Simulation summary

[DFT-PBE] 6H-carborundum, started as P63mc (form 1): total energy with respect to the R3m structure = -0.08 meV per atom